{"formula": "Zr4In2AlGa", "sg": "Cmmm", "xc": "r2SCAN-L", "calculated energy gap [eV]": 0.0}